DFT results

- 1L α-In2Se3 (octahedral In down) supported on PtTe2: r2SCAN+rVV10 unrelaxed separation energy per unit area 0.371 J m⁻², interlayer distance 2.98 Å, contact work function 4.35 eV, sheet-induced vacuum level shift -0.562 eV
- 1L HfSe2 supported on In(101): r2SCAN+rVV10 unrelaxed separation energy per unit area 0.470 J m⁻², interlayer distance 3.08 Å, contact work function 3.92 eV, sheet-induced vacuum level shift 0.942 eV
- 1L ZrSe2 supported on TaC(100): r2SCAN+rVV10 unrelaxed separation energy per unit area 1.06 J m⁻², interlayer distance 2.80 Å, contact work function 3.71 eV, sheet-induced vacuum level shift 1.29 eV
- monolayer antimonene on RuO2(110): r2SCAN+rVV10 (remark: the sheet didn't stay whole) unrelaxed separation energy per unit area 1.82 J m⁻², interlayer distance 1.58 Å, contact work function 5.48 eV, sheet-induced vacuum level shift -0.929 eV
- monolayer HfS2 on PtTe2: r2SCAN+rVV10 unrelaxed separation energy per unit area 0.270 J m⁻², interlayer distance 3.40 Å, contact work function 4.37 eV, sheet-induced vacuum level shift 0.747 eV
- 1L ZrNCl supported on AuAl2(111): r2SCAN+rVV10 unrelaxed separation energy per unit area 0.351 J m⁻², interlayer distance 2.88 Å, contact work function 4.35 eV, sheet-induced vacuum level shift 0.353 eV
- 1L ZrSe2 supported on Ta(100): r2SCAN+rVV10 (remark: the sheet didn't stay whole) unrelaxed separation energy per unit area 2.85 J m⁻², interlayer distance 1.68 Å, contact work function 3.90 eV, sheet-induced vacuum level shift 1.32 eV
- 1L PtSe2 supported on Cu(111): r2SCAN+rVV10 unrelaxed separation energy per unit area 1.21 J m⁻², interlayer distance 2.31 Å, contact work function 5.07 eV, sheet-induced vacuum level shift -0.211 eV
- 1L antimonene supported on HfN(100): r2SCAN+rVV10 unrelaxed separation energy per unit area 1.74 J m⁻², interlayer distance 2.96 Å, contact work function 2.30 eV, sheet-induced vacuum level shift 1.61 eV
- 1L HfSe2 supported on AuIn2(111): r2SCAN+rVV10 unrelaxed separation energy per unit area 0.453 J m⁻², interlayer distance 2.75 Å, contact work function 4.18 eV, sheet-induced vacuum level shift 0.736 eV
- monolayer WSi2N4 on Rh(111): r2SCAN+rVV10 unrelaxed separation energy per unit area 0.541 J m⁻², interlayer distance 3.07 Å, contact work function 5.27 eV, sheet-induced vacuum level shift -1.04 eV
- 1L GeSe supported on VSe2: r2SCAN+rVV10 unrelaxed separation energy per unit area 0.374 J m⁻², interlayer distance 3.21 Å, contact work function 5.24 eV, sheet-induced vacuum level shift -0.242 eV